Calculated properties

Crystal; System; Functional; Remark; Result
NH3-assisted hydrolysis of the Si–N bond in the silicon nitride cluster model Si(OH)3-NHSi(OH)3 in aqueous solution; plus 3 explicit H2O, etchant conc. 1 M, proceeding associatively; ωB97M-V/C-PCM//B3LYP-D4; "this method missed its lab check; the change with temperature is unreliable; ωB97M-V's Si-N barriers are far below those from measured etch rates"; lg(k/s⁻¹) per bond from Eyring theory at 80 °C and c(etchant) = 1 mol/L 0.9
HF-assisted oxidation by H2O2 in water of the Si-Ge bond in a SiH(OH)2-GeH3 cluster representing SiGe; 3 additional explicit water molecules, 1 M preassociated etchant, stepwise oxidation; LC-ωPBE-D3(BJ)/SMD//B3LYP-D4; "this method missed its lab check; the change with temperature is unreliable; ωB97M-V's barriers for Ge and SiGe are far above those from measured etch rates"; log₁₀(k_TST/s⁻¹) per bond (80 °C, [preassociated etchant] = 1 M) -3.6
aqueous-phase scission of the indium–nitrogen bond in In(OH)2(H2O)-NHIn(OH)2(H2O) (a molecular model for InN) by the OH⁻ ion; hydrolysis reaction, 3 additional explicit waters, etchant concentration 1 mol/L; r2SCAN-D4/SMD//B3LYP-D4; "this method missed its lab check; the metal has fewer neighbors than in many solids, so may react far more easily than its film; the metal may hold too few waters; ωB97M-V's barriers on metals are below measured ones; forms with a further bridge, which can be much lower, were left out"; lg(k/s⁻¹) per bond from Eyring theory at 25 °C and c(etchant) = 1 mol/L 2.9
the aqueous oxidation of the Si-H bond of SiH2(NH2)-H (a cluster model of hydrogen-rich nitride or polysilazane) by H2O2; 3 further explicit waters, etchant at 1 mol/L, multistep oxidation; LC-ωPBE-D3(BJ)/SMD//B3LYP-D4; "this method missed its lab check; the change with temperature is unreliable; probably overstates the barrier, as another protonated group would leave first"; lg(k/s⁻¹) per bond from Eyring theory at 80 °C and c(etchant) = 1 mol/L -4.4
the aqueous cleavage of the In-P bond of In(OH)2(H2O)-PH2 (a cluster model of InP) by OH⁻; 2 further explicit waters, etchant at 1 mol/L, hydrolysis; r2SCAN-D4/SMD//B3LYP-D4; "this method missed its lab check; the change with temperature is unreliable; the metal has fewer neighbors than in many solids, so may react far more easily than its film; the metal may hold too few waters; ωB97M-V's barriers on metals are below measured ones"; lg(k/s⁻¹) per bond from Eyring theory at 80 °C and c(etchant) = 1 mol/L -1.9
the aqueous oxidation of the Ge-Si bond of GeH2(SiH3)-SiH3 (a cluster model of SiGe) by H2O2; 1 further explicit water, etchant at 1 mol/L, multistep oxidation; DLPNO-CCSD(T)/CBS//B3LYP-D4 plus ωB97M-V/SMD solvation; "this method missed its lab check; the change with temperature is unreliable; ωB97M-V's barriers for Ge and SiGe are far above those from measured etch rates"; lg(k/s⁻¹) per bond from Eyring theory at 80 °C and c(etchant) = 1 mol/L -11.0
the aqueous cleavage of the Ge-O bond of GeH(SiH3)2-OH (a cluster model of SiGe) by OH⁻; 3 further explicit waters, etchant at 1 mol/L, associative path; PBE0-D3(BJ)/SMD//B3LYP-D4; "this method missed its lab check; the change with temperature is unreliable"; lg(k/s⁻¹) per bond from Eyring theory at 80 °C and c(etchant) = 1 mol/L 5.2
the aqueous oxidation of the Si-Si bond of SiH(OSiH3)2-SiH3 (a cluster model of silicon's native oxide) by H2O2 with NH3; 3 further explicit waters, etchant at 1 mol/L, its parts already together, multistep oxidation; ωB97M-V/C-PCM//B3LYP-D4; "this method missed its lab check; the change with temperature is unreliable; rough, as its top isn't a saddle"; log₁₀(k_TST/s⁻¹) per bond (80 °C, [preassociated etchant] = 1 M) 1.4
aqueous H2O2/F⁻ oxidation of the Si-Ge bond in a SiH(OH)2-GeH3 cluster representing SiGe; 3 additional explicit water molecules, 1 M preassociated etchant, stepwise oxidation; PBE0-D3(BJ)/SMD//B3LYP-D4; "this method missed its lab check; the change with temperature is unreliable; ωB97M-V's barriers for Ge and SiGe are far above those from measured etch rates"; log₁₀(k_TST/s⁻¹) per bond (80 °C, [preassociated etchant] = 1 M) 5.1
wet-etch step in which aqueous F⁻ breaks the Ge-O bond of the GeO2 cluster model Ge(OH)3-OGe(OH)3; plus 6 explicit H2O, etchant conc. 1 M, proceeding associatively; PBE0-D3(BJ)/SMD//B3LYP-D4; "this method missed its lab check; the change with temperature is unreliable"; lg(k/s⁻¹) per bond from Eyring theory at 80 °C and c(etchant) = 1 mol/L 5.9
the aqueous cleavage of the Si-N bond of Si(OSi(OH)3)(OH)2-NHSiH3 (a cluster model of nitride with silica on it) by H2PO4⁻; 3 further explicit waters, etchant at 1 mol/L, associative path; ωB97M-V/C-PCM//B3LYP-D4; "this method missed its lab check; the change with temperature is unreliable; ωB97M-V's Si-N barriers are far below those from measured etch rates"; "lg(k/s⁻¹) per bond from Eyring theory at 80 °C and c(etchant) = 1 mol/L 4.3; lg(k/s⁻¹) per bond from Eyring theory at 160 °C and c(etchant) = 1 mol/L 4.5"
the aqueous cleavage of the Si-O bond of Si(CH2Cl)(CH3)2-OSiH3 (a cluster model of a silylated oxide or low-k film) by HF with H3O⁺; 3 further explicit waters, etchant at 1 mol/L, its parts already together, direct path with no adduct; LC-ωPBE-D3(BJ)/SMD//B3LYP-D4; "this method missed its lab check; the change with temperature is unreliable"; log₁₀(k_TST/s⁻¹) per bond (80 °C, [preassociated etchant] = 1 M) -1.4